DFT results

1. ZnO, K-on-Zn substitution, charge 0, spin 1/2, about Cs symmetry, nucleus: K with 5 O at 2.39 to 3.16 Å, part of the defect, 2.39 Å from the atom with the most spin: HSE06 hybrid DFT CQ(³⁹K) 4.52 MHz, quadrupolar asymmetry parameter ηQ 0.14, spin density integrated over the atom's Voronoi cell 0.023 electrons, site-projected net spin of p character (PAW sphere) 0.015 electrons, d-projected spin magnetization within the atom's PAW sphere 0.003 electrons
2. beta-Ga2O3 (C2/m), K on Ga's site, charge -1, spin 1/2, on the Ga site with 6 O at a mean 2.00 Å, about C1 symmetry, nucleus: K with 7 O at 2.29 to 2.99 Å, part of the defect, 2.35 Å from the atom with the most spin: PBEsol on HSE06 geometries (remark: this charge is never the stable one) CQ(³⁹K) 6.37 MHz, spin density integrated over the atom's Voronoi cell 0.027 electrons